Simulation summary

At the PBEsol level, polar orthorhombic (Pca21) HfO₂ with Ca on 3.12% of the cation sites and compensating vacancies on 1.56% of the O sites (Hf₃₁CaO₆₃ SQS (one configuration), (111) film strained biaxially by +3%, collective polarization reversal with role reversal of polar and spacer layers) (remark: not checked against measurements) shows an energy of the polarization-reversed state with respect to the starting state, for a fixed dopant arrangement of 7.9 meV per formula unit and a spontaneous polarisation along c, taken as half the switched charge of 42.0 μC/cm².

At the ωB97M-V//ωB97X-D3(BJ) level, the CO⁺ + HfCl₄ + 2e⁻ fragmentation channel of gas-phase HfCl₄(CO) under electron impact (remark: not checked against measurements) shows a thermochemical onset at 0 K of 14.44 eV.